Calculated properties

We ran r2SCAN+rVV10 on α-BiBr (space group C2/m) and found that its specific heat cv at 298 K is 0.170 kJ/(kg K). We ran DFT (r2SCAN) on Mg3SiO4F2 norbergite and found that its specific heat cv at 298 K is 0.872 kJ/(kg K). When MnAl2Te4 (space group I-42m, #121) is calculated with r2SCAN+rVV10, the specific heat cv at 298 K is 0.264 kJ/(kg K). When BaAl2Sb2O7 (space group R32, #155) is calculated with DFT (r2SCAN), the specific heat cv at 298 K is 0.404 kJ/(kg K). We ran r2SCAN+U+rVV10 on VF3·3H2O (space group R3m, #160) and found that its specific heat cv at 298 K is 1.08 kJ/(kg K). We ran DFT (r2SCAN) on BaY2O4 (space group Cmcm) and found that its specific heat cv at 298 K is 0.391 kJ/(kg K). We ran DFT (r2SCAN) on Ag3F8 (space group P21/c, #14) and found that its specific heat cv at 298 K is 0.492 kJ/(kg K). We ran DFT (r2SCAN) on Tl3BO3 (space group P63/m, #176) and found that its specific heat cv at 298 K is 0.204 kJ/(kg K).